First-principles data

[optB88-vdW on rev-vdW-DF2 geometries] bare Au(111), ordered monolayer of the thiol C11H22S (R-SH → RS* + ½ H2, R = undec-10-enyl), 4.58 molecules per nm², 1 per cell (remark: not checked against measurements; noisy by about 0.05 eV; without the herringbone reconstruction): work function of the uncoated surface = 5.46 eV
[rev-vdW-DF2] clean Pd(111), ordered monolayer of the amine C6H7N (R-NH2 → RNH2*, R = phenyl), 5.09 molecules per nm², 2 per cell (remark: not checked against measurements; r2SCAN+rVV10's magnetism here may be an artefact): work function of the uncoated surface = 5.59 eV